| Crystal | Space group | Functional | Bulk modulus K [GPa] |
|---|---|---|---|
| Ba2Sc5Al3O2 | I4/mmm | DFT-PBEsol | 43 |
| neodymium gallium nitride NdGaN$_{2}$ | I$\bar{4}$2d, no. 122 | DFT (r2SCAN) | 136 |